| formula | case | theory | remark | result |
|---|---|---|---|---|
| amorphous InGaZnO4 (cooled at 3 K/ps) | 12 O atoms (those within 4 Å of the defect) at an O vacancy (charge 0; the missing O was bonded to 1 In and 2 Ga; nearest metals Ga at 1.7 Å, In at 1.9 Å, Ga at 2.4 Å, In at 3.3 Å and Ga at 3.4 Å) | r²SCAN | not checked against measurements; a learned potential made the glass | mean initial-state chemical shift in O 1s binding energy with respect to the same sites in the defect-free host 0.00 eV |
| CH₃-functionalized a-SiO₂ with 4.1 Si-CH₃ sites per nm² | O atom (in O2; bonded to O, and to C of the surface) of reacted O2 (turned into CH3O2 (with CH3 from the slab, on Si)), coverage 0.69 per nm² | r2SCAN ΔSCF on r2SCAN+rVV10 geometries | its lab check passed, but had no case like this; one small patch, and a learned potential made the glass; other products may be lower; less sure, as electrons probably drifted into a level that the hole pulls down | E_B(O 1s) (adsorbate-free surface E_vac = 0, calibrated to one experimental line) 539.24 eV; ΔE_B(O 1s) relative to the substrate line 1.90 eV; final-state relaxation term in BE(O 1s) − BE(substrate O 1s) -0.02 eV |